Simulation summary

[optB88-vdW//r²SCAN+rVV10] methylated amorphous SiO2 as a model for SiOCH, with 2.8 Si–CH3 nm⁻² and 1.4 OH nm⁻², bis(ethylcyclopentadienyl)ruthenium adsorbed on a full inhibitor layer of 1,3-dimethylimidazol-2-ylidene (bound by IMe + H* → C5H9N2*; 0.7 per nm²), lateral cell area: 1.45 nm² (remark: not checked against measurements; one patch of a glass that a learned potential made; the slab may have a lower form): molecular ΔE_ads (negative for binding) = -1.15 eV